Computed values

We ran DFT-PBEsol on a Sc6Se5(110) slab [C2/m, monoclinic] (10.8 Å film) and found that its mean density of states in a window of roughly ±0.2 eV centred on E_F is 0.827 states/eV per atom. When RuRhZnSn [F-43m, cubic] is calculated with SOGGA, the mean density of states in a window of roughly ±0.2 eV centred on E_F is 0.307 states/eV per atom and the mean magnitude of the group velocity on the Fermi surface is 7.391 10⁵ m/s. When In3GaAl3N7 [Cm, monoclinic] is calculated with DFT-HSE06, the unit-cell parameter a is 14.36 Å, the cell length b is 3.278 Å and the lattice parameter c is 8.028 Å. We ran DFT-HSE06 on CuInCl4 [I-4, tetragonal] (remark: doubtful) and found that its calculated largest spacing between adjacent energy levels near the Fermi level is 2.929 eV. When a FeCo3Ge(001) slab [Cmcm, orthorhombic] (4.0 Å film) is calculated with DFT-PBEsol, the net magnetization is 1.35 μB/atom. When ordered Mg0.5Zn0.5Te0.125S0.125Se0.75 [Cm, monoclinic] is calculated with DFT-PBEsol, the calculated band gap E_g is 1.25 eV. When a neutral In-on-Hf antisite in MgIn2HfO6 [R3] (40-atom cell, from the pure elements) is calculated with optB86b-vdW (remark: doubtful: it includes the strain energy of another functional's geometry), the defect formation enthalpy ΔH_f is 7.81 eV. When Sr3HfFeRuO9 [P3m1, trigonal] is calculated with DFT-PBEsol, the mean density of states in a window of roughly ±0.4 eV centred on E_F is 0.291 states/eV per atom, the spin polarization near the Fermi level is -32.47 % and the highest spin moment of any atom is 1.485 μ_B. When SrRhCoAs2 [I-4m2, tetragonal] is calculated with PET-OMat-S (machine-learned potential), the K_0 is 71 GPa. We ran DFT-r2SCAN on MnVCo4Sn6 [Immm, orthorhombic] and found that its mean density of states in a window of roughly ±0.4 eV centred on E_F is 0.601 states/eV per atom, its spin polarization near the Fermi level is -22.16 %, its highest spin moment of any atom is 3.506 μ_B and its mixing energy relative to MnCo2Sn3 and VCo2Sn3 in the Cmmm structure is -4.509 meV atom⁻¹. When a Mg2AgAlS4(100) slab [I-42m, tetragonal] (11.3 Å film) is calculated with DFT-PBEsol, the conduction band minimum below the vacuum level is 4.69 eV. We ran DFT-HSE06 on a ScSnTe(100) slab [P4/nmm, tetragonal] (10.1 Å film) and found that its electron work function is 4.47 eV.